Simulation summary

formula & space group & system & method & mean distance to the nearest neighbour [Å] & distance between the film's outermost nuclei [Å] & shortest distance between two atoms [Å] \\
\hline
ZrCoGe (001) & No. 129 & 12.8 Å thick layer & PBEsol & 2.508 & 10.14 & 2.408 \\
ordered Bi2S1.5Se1.5 (010) & No. 26 & 11.5 Å thick layer & PBEsol & 2.664 & 10.53 & 2.552 \\
CaWO4 & I41/amd & (100) surface, 7.4 Å film & HSE06 & 1.859 & 6.317 & 1.739 \\
RaCoO6At & P312 & (11-20) surface, 5.2 Å film & HSE06 & 1.879 & 4.482 & 1.624 \\